formula  space group  case  measured  theory  remark  result
CuAgSi4As6  Cm  -  -  DFT-r2SCAN  doubtful: it includes the strain energy of another functional's geometry  formation energy -0.05 eV per atom
InBiSe2  R3m  +1% [1-100] uniaxial strain  -  DFT (LDA)  doubtful: the k-points may have missed a band edge, or a crossing of bands  calculated smallest direct gap 0.362 eV
AgAu7CuSn2  Cm  -2.25% [100] uniaxial strain  -  DFT-PBEsol  -  volume 18.2 Å³ per atom
Zr2CrMnCo2  Cmcm  -  -  DFT-HSE06  doubtful: the cell isn't fully relaxed  magnetic moment 1.45 μB per atom
Hf4Ru3Co  Pmmm  under biaxial strain of +1% in the (001) plane, other dimensions fixed  -  DFT (LDA)  -  magnetic moment 0.00 μB per atom
Ti2Ru2In  P4/mbm  -  -  PET-OMat-S (machine-learned potential)  -  lowest optical phonon at the zone centre (negative if imaginary) -75.75 cm⁻¹
LaH2Br  R-3m  +0.75% shear strain between [11-20] and [0001]  -  rev-vdW-DF2  -  calculated smallest direct gap 2.794 eV
CH7N7O4  Pc  (001) biaxial strain, ε = -3%  -  HISS  doubtful  electron effective mass 5.22 electron masses
FeCo3Pt  P21/m  -1.5% biaxial strain in the (001) plane  -  DFT-HSE06  -  magnetic moment 1.89 μB per atom
B2 CoFe  Pm-3m  (110) biaxial strain, ε = +4.5%  unstrained CoFe (Pm-3m): saturation moment per atom = 2.4 μB (nearly complete atomic order)  DFT-PBEsol  -  magnetic moment 2.26 μB per atom
Y4GeBiSe2  Imma  Imma site ordering, fraction of unlike pairs = 62%  -  DFT-r2SCAN  -  density 6.204 g/cm³; mean distance to the nearest neighbour 2.938 Å; lattice constant a 8.429 Å; lattice constant b 11.95 Å; lattice constant c 8.452 Å
BaNi2Si  R3m  -  -  DFT-r2SCAN  -  formation energy -0.35 eV per atom